formula & symmetry & functional & result \\
\hline
rhombohedral Sc$_4$IrZnGa$_2$ & #166 & r2SCAN & Sc 3d partial density of states at the Fermi level per eV per Sc atom 0.48; Ir 5d partial density of states at the Fermi level per eV per Ir atom 0.48; Zn 3d partial density of states at the Fermi level per eV per Zn atom 0.009; Ga 4s partial density of states at the Fermi level per eV per Ga atom 0.040; Ga 4p partial density of states at the Fermi level per eV per Ga atom 0.19 \\
ZrV2Ga4 & I4/mmm & r2SCAN & Zr 4d partial density of states at the Fermi level per eV per Zr atom 0.48; V 3d partial density of states at the Fermi level per eV per V atom 0.24; Ga 4s partial density of states at the Fermi level per eV per Ga atom 0.006; Ga 4p partial density of states at the Fermi level per eV per Ga atom 0.048 \\
orthorhombic Ca$_2$RhSi$_3$ & #69 & r2SCAN & Ca 3d partial density of states at the Fermi level per eV per Ca atom 0.32; Rh 4d partial density of states at the Fermi level per eV per Rh atom 0.66; Si 3p partial density of states at the Fermi level per eV per Si atom 0.50 \\
CaAuIn2 & Cmcm & r2SCAN & Ca 3d partial density of states at the Fermi level per eV per Ca atom 0.29; Au 5d partial density of states at the Fermi level per eV per Au atom 0.045; In 5s partial density of states at the Fermi level per eV per In atom 0.046; In 5p partial density of states at the Fermi level per eV per In atom 0.26 \\